| Compound | Space group | System | Method | Remark | Result |
|---|---|---|---|---|---|
| VHf₄S₉Te | P3m1, no. 156 | - | HISS | - | maximum site-projected spin moment 1.891 μ_B |
| RhCo | I41/amd | (001) surface, 12.9 Å film | DFT-PBEsol | - | surface energy σ 2.80 J/m^2 |
| RuTa₅ | P4/mmm, no. 123 | (110) surface plane, 6.8 Å thick film | DFT-r2SCAN | - | density of electronic states g(E) within roughly 0.2 eV on either side of the Fermi level 1.214 states/eV per atom |
| TiNbCSn | P-3m1 | neutral Nb vacancy, 32-atom cell, from the pure elements | DFT-HSE06 | doubtful: it includes the strain energy of another functional's geometry | formation enthalpy 2.98 eV |